DFT results

Ta-Nb-Pt-Al compound Ta2NbPt3Al6 in Cmmm, #65 by HISS (remark: doubtful: the cell and its end members may not have kept one structure) -> excess enthalpy over a mechanical mixture of P4/mmm NbPtAl2 and P4/mmm TaPtAl2 0.675 meV atom⁻¹